[DFT (LDA)] CaZn4Cu (Cmmm) (remark: doubtful): excess enthalpy over a mechanical mixture of P6/mmm CaCu5 and P6/mmm CaZn5 = -18.94 meV per atom
[DFT-PBEsol] CaZn3Cu2 (Cmmm) (remark: doubtful): excess enthalpy over a mechanical mixture of P6/mmm CaCu5 and P6/mmm CaZn5 = -29.66 meV per atom